## TaMo2Si6 in C2/m, (110) surface, 8.5 Å film
DFT-r2SCAN results
specific surface energy: 2.26 J/m2

## rhombohedral Hf₂ZrVN₄ in No. 160, (112̄0) surface plane, 4.7 Å film
vdW-DF-cx results
remark: doubtful: it includes the strain energy of another functional's geometry
specific surface energy: 3.13 J/m2